Computed values

Q: What does mBEEF give for tetragonal Ti$_{4}$CoAg (P4/mmm, tetragonal)?
A: The formation energy from the elements is -0.2 eV/atom.

Task: estimate the GFN1-xTB (tight binding) result for rhombohedral B$_{5}$AlN$_{4}$P$_{2}$ (R3, rhombohedral) (+0.5% biaxial strain in the (0001) plane).
Answer: conduction-band effective mass 0.62 m0

Q: What does PBEsol give for tetragonal AuGaS$_{2}$ (I$\bar{4}$2d, tetragonal)?
A: The formation energy from the elements is -0.4 eV/atom.

Task: estimate the N12 result for Sn4SSeTe2 (Cmmm) (at 1 GPa).
Answer: volume 28 Å3/atom

Q: What does MACE-MPA-0 (machine-learned potential) give for cubic BaTlO$_{3}$ (Pm$\bar{3}$m, cubic)?
A: The volume is 17 Å3/atom.

Q: What does SevenNet-0 (machine-learned potential) give for rhombohedral Ge$_{6}$SnSSe$_{6}$ (R3m, rhombohedral)?
A: The isotropic shear modulus μ (Hill approximation) is 5.73 GPa, the Hill-averaged Young's modulus is 16.04 GPa, the elastic tensor component C$_{11}$ is 55.44 GPa, the elastic tensor component C$_{12}$ is 23.65 GPa, the elastic tensor component C$_{13}$ is 17.93 GPa and the elastic tensor component C$_{33}$ is 28.43 GPa.

Q: What does PBEsol give for monoclinic ordered Sr$_{2}$Mg$_{0.5}$Zn$_{0.5}$Sb$_{2}$ (Cm, monoclinic)?
A: The direction-averaged hole mass m$_{h}$ (harmonic mean) is 0.286 m0.

Q: What does r2SCAN+rVV10 give for rhombohedral Ge$_{3}$H$_{12}$AlN (R3m, rhombohedral)?
A: The volume is 12 Å3/atom.

Task: estimate the PET-OMat-S (machine-learned potential) result for tetragonal NdAgIn$_{3}$ (I4mm, tetragonal).
Answer: formation energy from the elements -0.3 eV/atom

Task: estimate the r2SCAN+D3(BJ) result for monoclinic TaCdI$_{4}$ (C2/m, monoclinic) (remark: doubtful: the cells may be in different spin or electronic states, so their differences needn't come from the stated change).
Answer: formation energy from the elements -0.5 eV/atom

Q: What does HSE06 give for orthorhombic Li$_{2}$GeO$_{3}$ (lithium metagermanate) (Imm2, orthorhombic)?
A: The conduction-band effective mass is 0.47 m0.

Q: What does PET-MAD-S 1.6 (machine-learned potential) give for Pb3SSe2 (P-3m1) (+0.75% biaxial strain in the (0001) plane)?
A: The lowest zone-center optical phonon frequency (negative if imaginary) is 38.79 cm⁻¹.